Calculated properties

Crystal  Case  Method  net unpaired spin inside the atomic Voronoi polyhedron [electrons]  PAW-sphere p spin population of the atom [electrons]
monoclinic HfO2  F-Ti pair (FO–TiHf), charge -1, spin 1, on the O site with 3 Hf at a mean 2.08 Å, about C1 symmetry, nucleus: F with 2 Hf at 2.10 to 2.22 Å and 1 Ti at 2.22 Å, part of the defect, 2.22 Å from the atom with the most spin  hybrid DFT (HSE06)  0.038  0.004